Computed values

Bi3AsSe6 in R3m, rhombohedral, +2% biaxial strain in the (0001) plane / rVV10 / lowest optical phonon at the zone centre (negative if imaginary): -36.53 cm⁻¹
Lu2CrO6 in I-42m, tetragonal, on the lattice of Lu2MoO6 / HSE06 / lowest optical phonon at the zone centre (negative if imaginary): 73.50 cm⁻¹
Hf3S2Se3Te in P3m1, trigonal, -2.4% biaxial strain in the (0001) plane / rVV10 / lowest optical phonon at the zone centre (negative if imaginary): 17.76 cm⁻¹
Cs2LiInCl6 in P-3m1, trigonal, +1.5% uniaxial strain along [1-100], other dimensions held / r²SCAN / lowest optical phonon at the zone centre (negative if imaginary): 34.93 cm⁻¹